{"formula": "IrCu3Al6", "sg": "P3m1", "xc": "r²SCAN", "net magnetic moment [μB per atom]": 0.00}
{"formula": "K2NiMnCl6", "sg": "P4/mbm", "case": "transition: Néel", "xc": "r2SCAN+U+rVV10 fit to orders, mean field", "mean-field Néel temperature by the fit to orders [K]": 406}